tetragonal LuGeTe in P4/nmm, using the ScGeTe cell parameters / PBEsol / avg. NN distance r_NN: 2.843 Å / average distance from the Lu site to its 9 nearest neighbors: 2.952 Å
hexagonal ScZrN in P-6m2, +1.5% biaxial strain in (11-20), no Poisson relaxation / r2SCAN / avg. NN distance r_NN: 2.373 Å / smallest first-neighbour distance of nitrogen: 2.179 Å / largest N–ligand distance in the first coordination shell: 2.355 Å
SrCuIn2Sn in I4mm, on the lattice of SrAgIn2Sn / r2SCAN / avg. NN distance r_NN: 2.881 Å / average distance from the Cu site to its 5 nearest neighbors: 2.738 Å
RuAsS in P21/c, on the lattice of RuAsSe / r2SCAN / avg. NN distance r_NN: 2.395 Å / average distance from the S site to its 4 nearest neighbors: 2.413 Å